Simulation summary

crystal  space group  case  method  remark  result  lab value
MoSi2  I4/mmm  (001) surface, C11b structure, 15.6 Å slab, relaxed in the 1×1 cell, cut between atomic planes 1.33 Å apart, with Si outermost on both sides  r2SCAN  -  electron work function 4.60 eV  MoSi2 (I4/mmm): work function = 4.5 eV
the reaction CH3CH2OH* → CH3CHOH* + H* on Ru(0001) precovered with 1.3 PhEt per nm²  -  1.59 nm² cell, PhEt: ethylbenzene  rev-vdW-DF2  this method missed its lab check on clean surfaces' barriers; any barrier to entering the layer is left out  transition-state level on the energy profile, with the gas-phase reactant as zero 0.09 eV  -